the YB6(111) (calcium hexaboride structure)–Ti(0001) interface was studied in r2SCAN+rVV10 (remark: this method failed its lab check), where its wetting angle θ equals 56 degrees.

tetragonal U2BiO2 (#139) was studied in r2SCAN meta-GGA, where its orbital-resolved DOS at E_F for Bi 6s (eV⁻¹ per Bi atom) equals 0.033, its orbital-resolved DOS at E_F for Bi 6p (eV⁻¹ per Bi atom) equals 0.28, its orbital-resolved DOS at E_F for U 6d (eV⁻¹ per U atom) equals 0.12, its orbital-resolved DOS at E_F for U 5f (eV⁻¹ per U atom) equals 1.33 and its orbital-resolved DOS at E_F for O 2p (eV⁻¹ per O atom) equals 0.067.

Within HSE06 + SOC, electrons in the conduction band of monoclinic Ga2Ba3Sb4 (#12) is found to have a Seebeck coefficient (1e+18 cm⁻³ doping, 900 K) of 0 μV K⁻¹, a Seebeck coefficient (1e+19 cm⁻³ doping, 900 K) of -1 μV K⁻¹ and a Seebeck coefficient (1e+20 cm⁻³ doping, 900 K) of -8 μV K⁻¹.

Within r2SCAN meta-GGA, Au-197 Mossbauer data on orthorhombic Au2ScLa3 (#72) is found to have a Mössbauer quadrupole splitting of gold of -1.22 mm/s, an electric field gradient (EFG) V_zz at gold nuclei of -11.3 ×10²¹ V/m² and a η of the EFG at Au of 0.32.

monoclinic HfAuRbTe3 (#11) was studied in r2SCAN+rVV10, where its magnitude of the Au quadrupole coupling constant equals 51.2 MHz, its highest zero-field quadrupole resonance frequency of the Au nuclei equals 28.0 MHz and its η of the EFG at Hf equals 0.16.

Within r2SCAN with HSE06 band edges, interstitial O in SrTeO4 (Pbcn) (in the growth that favours it most) (remark: further charges may be stable) is found to have a formation energy at the VBM for charge state +1 of 0.76 eV.

Within r2SCAN meta-GGA, hexagonal IrFe3Ti2 (#194) is found to have an electric field gradient (EFG) V_zz at iridium nuclei of -15.4 ×10²¹ V/m², a η of the EFG at Ir of 0.00, a magnitude of the Ir quadrupole coupling constant of 304 MHz and a highest zero-field quadrupole resonance frequency of the Ir nuclei of 152 MHz.

hexagonal CuY3GeS7 (#173) was studied in r2SCAN + SOC, where its σ/τ (undoped, 900 K) equals 1.6e-05 ×10¹⁸ per Ω m s.

Within r2SCAN + SOC, electrons in the conduction band of trigonal Mo3Te2S4 (#156) (remark: The undoped crystal's own electrons and holes change the coefficient by 10 μV/K or more up to 10²⁰ per cm³ at 300 K, up to 10²⁰ at 600 K and up to 10²¹ at 900 K, and the second set's often at heavier doping and lower temperature too. Those values, of which some even have their sign reversed, hang on the overlap, and on giving electrons and holes the same relaxation time. r2SCAN can close a real gap. HSE06 gives these bands no gap) is found to have a peak τ-scaled power factor σS²/τ at room temperature of 3.1 ×10¹⁰ W/(m K² s), a peak τ-scaled power factor σS²/τ at 600 K of 6.5 ×10¹⁰ W/(m K² s) and a peak τ-scaled power factor σS²/τ at 900 K of 9.3 ×10¹⁰ W/(m K² s).

Within r2SCAN + SOC, monoclinic Cu3Pt2Fe2 (#12) is found to have an orbital magnetic moment of iron with spins along the b axis of 0.053 Bohr magnetons, an iron orbital moment m_orb for the [−0.60 0 1] spin direction of 0.043 Bohr magnetons and a platinum orbital moment m_orb for the [−0.60 0 1] spin direction of 0.083 Bohr magnetons.

Within r2SCAN meta-GGA, a neutral tungsten monovacancy in monoclinic zinc tungsten oxide (W-rich) is found to have an unrelaxed formation energy E_f of 18.68 eV.

Within r2SCAN + SOC, YZr2Co9 (R-3m) is found to have an orbital moment per Y atom (M ∥ c) of -0.025 Bohr magnetons, an orbital moment per Zr atom (M ∥ c) of -0.027 Bohr magnetons, an yttrium orbital moment m_orb for S ∥ a of -0.016 Bohr magnetons and a zirconium orbital moment m_orb for S ∥ a of -0.025 Bohr magnetons.